Task: estimate the DD-RSH-CAM result for interstitial Li in HfZrO4 in P21 (an ordered alloy).
Answer: minimum Li–O interatomic distance in charge state +1 1.77 Å and minimum Li–O interatomic distance in charge state 0 1.79 Å

Q: What does r2SCAN give for a substitutional Li impurity at the Zn site in ordered inverse spinel dizinc stannate in P4122, tetragonal (lattice site of multiplicity 4 and Wyckoff letter a, bonded to 6 O, bond lengths averaging 2.12 Å)?
A: The minimum Li–O interatomic distance in charge state 0 is 2.03 Å and the displacement of Li from the lattice site in charge state 0 is 0.02 Å.